First-principles data

| crystal | symmetry | functional | calculated E_gap [eV] |
|---|---|---|---|
| Rb₂GeOSeS | C2/m | HSE06 hybrid DFT | 3.55 |